DFT results

Cu substituting for Ru at the metastable form of the coincidence interface of RuAl(110) with O-terminated α-quartz SiO2(0001), one solute atom per 1.26 nm², matched at 10:6 surface cells, rotated by 0°, SiO2 strained by 1.1% and -1% | r2SCAN meta-GGA (remark: not checked against measurements; an idealized interface, with no sites tried inside the SiO2; the partner has distorted; the clean interface may be only metastable; the fracture surfaces are metastable; the host has moments that may be an artifact; the interface was relaxed in a higher electronic state; the conductor would break within itself first; the bare oxygen-rich face may have a lower form) | free-surface segregation energy from a substitutional site in bulk RuAl (negative if bound) (solute on the RuAl fracture surface): -0.69 eV
Al occupying Ru sites at the coincidence-lattice interface of RuAl(110) against N-terminated TiN(111), one antisite atom per 1.64 nm², matched at 13:21 surface cells, rotated by 11.3°, TiN strained by 1.7% and -1.2% | r2SCAN meta-GGA (remark: not checked against measurements; an idealized interface, with no sites tried inside the TiN; the host has moments that may be an artifact) | free-surface segregation energy from a substitutional site in bulk RuAl (negative if bound) (antisite atom on the RuAl fracture surface): -1.09 eV